Simulation summary

Formula; Case; Theory; Remark; Minimum projectile–H separation during the impact [Å]; Minimum projectile–O separation during the impact [Å]; Minimum projectile–Si separation during the impact [Å]; Maximum E_recoil over all O atoms of the slab [eV]; Maximum E_recoil over all Si atoms of the slab [eV]; Maximum E_recoil over all H atoms of the slab [eV]
a-SiO2 with 1.4 free OH/nm²; one impact of a neutral 50 eV Ar atom, incident along the normal, aimed at a point 0.1 Å from the highest Si atom, on a line that passes 1.28 Å from O at the top and 1.96 Å from H 0.1 Å above the top, slab at 0 K; r2SCAN molecular dynamics; "one trajectory, not a mean; a learned potential made the glass"; 2.19; 1.71; 1.39; 13.67; 13.65; 0.85